1. Mg4O5Zn (R-3m, no. 166), chlorine substitutional on oxygen (site 3 of 3), 1 of 20 replaced: PBE+D3 (remark: doubtful) total spin moment per cell 0.123 μ_B, maximum local spin moment 0.020 μ_B
2. tetragonal O3PbTi (P4mm, no. 99), indium substitutional on lead, dopant: In, 25%: PBE total spin moment per cell 0.996 μ_B
3. Cd4KP3 (R-3m, no. 166), silver substitutional on cadmium (3-fold site), biaxial ε∥ = -3% on (0001), 25% Ag: PBEsol (remark: doubtful) total spin moment per cell 0.260 μ_B, maximum local spin moment 0.066 μ_B
4. GeN2Zn (R3m, no. 160), neutral antisite germanium on the zinc sublattice, 28-site supercell: WC total spin moment per cell 0.000 μ_B, maximum local spin moment 0.000 μ_B
5. Al3AsPSb (Cm, no. 8), neutral vacant antimony site, 36-site supercell: PBE total spin moment per cell 0.999 μ_B, maximum local spin moment 0.545 μ_B
6. spinel CdCr2O4, gallium substitutional on cadmium, 1 of 4 replaced: PBEsol (remark: doubtful: the moment doesn't fit the electron count, so bands are partly filled on this k-mesh) total spin moment per cell 24.16 μ_B, maximum local spin moment 2.850 μ_B
7. CrSiTe3, neutral Cr vacancy in a sheet, 30-atom cell: PBEsol (remark: doubtful: the moment doesn't fit the electron count, so bands are partly filled on this k-mesh) total spin moment per cell 13 μ_B, maximum local spin moment 2.783 μ_B
8. antifluorite Mg2Si, neutral vacant silicon site, 24-site supercell: r²SCAN (remark: doubtful: the moment doesn't fit the electron count, so bands are partly filled on this k-mesh) total spin moment per cell 0.813 μ_B, maximum local spin moment 0.014 μ_B
9. AlGaInN3 (P3m1, no. 156), lead substitutional on gallium, 1 of 4 replaced: HSEsol (remark: doubtful) total spin moment per cell 0.500 μ_B, maximum local spin moment 0.081 μ_B
10. O8Si3Sn (Immm, no. 71), bismuth substitutional on tin, 1 of 4 replaced: r2SCAN+D3(BJ) total spin moment per cell 1 μ_B, maximum local spin moment 0.154 μ_B
11. Li2NbO6Ta (R3, no. 146), neutral vacant tantalum site, 40-site supercell: LDA total spin moment per cell 5 μ_B, maximum local spin moment 0.994 μ_B
12. InAl2P2As (P3m1), O substituting for P (next to 1 Al and 3 In), 1 in 8: PBEsol (remark: doubtful: the moment doesn't fit the electron count, so bands are partly filled on this k-mesh) total spin moment per cell 0.555 μ_B, maximum local spin moment 0.043 μ_B